First-principles data

When a sheet of In2Al2S3Se is calculated with PBEsol+D3, the EA is 4.0 eV. We ran r2SCAN on the (010) facet of PdRbCsSe2 [Imm2, no. 44] (7.6 Å film) and found that its EA is 2.6 eV. When the (11-20) facet of ordered InP0.25Sb0.75 [R3m, no. 160] (9.0 Å film) is calculated with r2SCAN+D3(BJ), the EA is 3.8 eV. When the (11-20) surface of CsRbY2Se4 [P-6m2] (4.2 Å film) is calculated with r2SCAN, the EA is 2.2 eV. When an ultrathin sheet of bismuth diselenide [C2/m, no. 12] (2 layers) is calculated with TASK, the EA is 3.2 eV. When the (11-20) facet of rubidium hydrosulfide [R3m, no. 160] (10.3 Å film) is calculated with optB86b-vdW, the EA is 2.0 eV. When the (010) surface of Y2LuScO6 [P21/c] (8.2 Å film) is calculated with PBEsol, the EA is 2.3 eV. We ran N12 on the (10-10) facet of Cd6Se5Te [P31m, no. 157] (13.1 Å film) and found that its EA is 4.1 eV.